Simulation summary

Formula; Case; Theory; Remark; log₁₀(k_−1/s⁻¹), reverse step, per site with θ = 1 for each reacting adsorbate, T = 300 °C
decomposition of SiHCl₃* into SiHCl₂* and Cl* over Si-terminated C54 TiSi₂(111) with N(CH₃)₂ preadsorbed at 3.7 × 10¹⁴ cm⁻²; 1.36 nm² of surface per periodic cell; harmonic transition-state theory on rev-vdW-DF2; "this method missed its lab check on clean surfaces' barriers; the layer rearranges into a higher form than its reference, and a lower one may exist; the barrier may be too high, as the path starts above the reactants' lowest state; the surface itself rearranges; only an estimate, as no saddle converged"; -0.1